DFT results

When monoclinic Y2GeO5 (yttrium oxyorthogermanate) [C2/c, #15] is calculated with HSE06 hybrid DFT, the theoretical direct gap Eg,dir is 5.844 eV. We ran TPSS on orthorhombic MgHgZnTe3 [Imm2, #44] and found that its directional harmonic mean hole mass ⟨1/mh*⟩⁻¹ is 0.208 mₑ. We ran GGA-PBEsol on rhombohedral NaLaZr2O6 [R3, #146] (uniaxial strain ε = -0.75% along [1-100]) and found that its total energy per atom referenced to zero strain is 0.496 meV per atom and its axial stress under uniaxial loading (tensile positive) is -1.450 GPa. We ran GGA-PBEsol on orthorhombic Sc6IrCo5 [Cmmm, #65] (+4.5% [001] uniaxial strain, lateral dimensions fixed) and found that its theoretical band-gap energy is 0.00 eV. In the lab, H4Pb2CuO4Cl2 (P4mm) shows a refractive index of 1.98 (diaboleite, single crystal). We ran GW (G0W0@r²SCAN) on diaboleite (H4Pb2CuO4Cl2) and found that its strong-absorption edge at α = 10 × 10⁴ cm⁻¹ is 6.204 eV, its power reflection coefficient at 589 nm is 8.295 %, its real part of the complex refractive index at 589 nm is 1.809, its extinction coefficient at 589 nm is 0.000, its real part of the complex refractive index at 193 nm is 2.221 and its extinction coefficient at 193 nm is 0.290. We ran rVV10 on triclinic C9H8INO2S [P-1, #2] (remark: without LO-TO splitting) and found that its highest-frequency Γ mode without LO–TO splitting is 3052 cm-1. We ran evGW@r²SCAN on GaNbO4 [P2/c] and found that its theoretical direct gap Eg,dir is 5.430 eV. When tetragonal Ir2CoCuAl2 [P4mm, #99] is calculated with PET-OMat-S (machine-learned potential), the elastic constant C44 is 127.5 GPa, the ν (Hill average) is 0.287, the longitudinal wave speed cL in a polycrystal is 5.299 km s⁻¹, the aggregate shear-wave velocity VS is 2.894 km s⁻¹ and the Debye characteristic temperature from elastic data is 409.6 K. We ran r²SCAN+rVV10 on orthorhombic Rh3NiAl6 [Amm2, #38] (at 4 GPa) and found that its atomic volume is 13.1 Å^3/atom. When CdSiO3 [R-3] (on the lattice of ZnSiO3) is calculated with GGA-PBEsol, the mean NN distance is 1.802 angstrom and the ⟨d⟩ from the Cd site to its 3 NNs is 2.072 angstrom. When trigonal InGaWO6 [P-31c, #163] (-1.5% [0001] uniaxial strain, lateral dimensions fixed) is calculated with HSE06+BSE, the binding energy of the first direct exciton is 0.633 eV, the excitation energy of the lowest-lying bright excitonic state is 3.754 eV and the refractive index n at 589 nm with electron-hole interaction is 2.382. When CaSbS3 [R-3] is calculated with DFT-LDA, the theoretical direct gap Eg,dir is 1.593 eV.